Formula & Space group & Case & Functional & Result \\
\hline
Na2CdSnS4 & I-42m & (001) surface plane, 16.4 Å film & r2SCAN & electron affinity 5.5 eV \\
Cr3Te2Se & P-6m2 & - & PBEsol & lattice constant a 3.806 Å; lattice constant c 10.00 Å; density 6.488 g/cm³; mean distance to the nearest neighbour 2.724 Å; shortest distance between two atoms 2.652 Å \\